Simulation summary

In2 K1 P1 Te2 in No. 115, temperature: 300
functional: Boltzmann equation in r2SCAN+rVV10
κl,avg (300 K, phonon BTE, r2SCAN): 2.16 W/(m·K)
κ_lat along the lowest-conductivity axis (T = 300 K, r2SCAN+rVV10): 1.08 W/(m·K)
ratio of the largest to the smallest principal lattice thermal conductivity at 300 K in r2SCAN with van der Waals interactions: 2.5
r2SCAN+vdW average phonon linewidth-to-frequency ratio at 300 K: 1.9 %
ratio of coherence conductivity κc to total lattice thermal conductivity κL at 300 K (BTE with the r2SCAN functional): 3.70 %

r-BS, temperature: 300
functional: Boltzmann equation in r2SCAN+rVV10
κl,avg (300 K, phonon BTE, r2SCAN): 156.36 W/(m·K)
r2SCAN+vdW average phonon linewidth-to-frequency ratio at 300 K: 0.2 %
ratio of coherence conductivity κc to total lattice thermal conductivity κL at 300 K (BTE with the r2SCAN functional): 0.06 %